First-principles data

gas-phase reaction MoF4 → MoF3 + F by PBE0-D3(BJ) -> bond dissociation enthalpy at 298 K 430.4 kJ/mol, reaction entropy at 298 K and 1 bar 128 J/(mol K)
gas-phase reaction ScCp2(NiPr2) → ScCp2 + NiPr2 by PBE0-D3(BJ) (remark: not checked against measurements) -> bond dissociation enthalpy at 298 K 284.8 kJ/mol, reaction entropy at 298 K and 1 bar 228 J/(mol K)
gas-phase reaction ScCp2Me → ScCp2 + Me by ωB97M(2)//PBE0-D3(BJ) (remark: not checked against measurements) -> bond dissociation enthalpy at 298 K 267.8 kJ/mol
gas-phase reaction TiCl3(dmp) → TiCl3 + dmp, dmp: 3-dimethylaminopropyl by PBE0-D3(BJ) (remark: not checked against measurements) -> bond dissociation enthalpy at 298 K 259.7 kJ/mol, reaction entropy at 298 K and 1 bar 222 J/(mol K)